{"formula": "monoclinic HfO2", "sg": "P21/c", "case": "C on O's site next to Sn on Hf's site, on the O site with 3 Hf neighbours at a mean 2.08 Å, net spin 0 μB at charge +2 and 1 μB at charge +1, in a metastable form at charge +2", "xc": "r²SCAN", "remark": "a lower electronic state was found; one charge is never the lowest (negative U); such values missed their lab check", "relaxation energy in charge state +2, from the equilibrium geometry of charge state +1 [eV]": 1.16, "Huang-Rhys parameter for charge state +2, from the relaxed geometry of charge state +1": 34, "effective vibrational quantum ħΩ at charge +2 along the generalized coordinate Q between charge states +2 and +1 [meV]": 29, "relaxation energy in charge state +1, from the equilibrium geometry of charge state +2 [eV]": 1.35, "Huang-Rhys parameter for charge state +1, from the relaxed geometry of charge state +2": 40, "effective vibrational quantum ħΩ at charge +1 along the generalized coordinate Q between charge states +2 and +1 [meV]": 29}